Computed values

1. α-quartz SiO2(0001) with 9.7 geminal silanols per nm², then modified (OH replaced by Cl: 9.7 per nm²), recoil ejection of SiCl3 from the surface, kick along the outward normal to the group SiCl3 as a whole, which has 1 Si-O bond to the surface and whose Si lies 1.94 Å below the highest atom, 1.44 nm² cell at 0 K, one trajectory after a recoil of 15.58 eV: r2SCAN molecular dynamics restoring force on SiCl₃ at 218.84 fs -0.50 eV/Å, restoring force on SiCl₃ at 269.05 fs -0.15 eV/Å, restoring force on SiCl₃ at 317.05 fs -0.08 eV/Å, restoring force on SiCl₃ at 364.71 fs -0.04 eV/Å, restoring force on SiCl₃ at 409.71 fs -0.07 eV/Å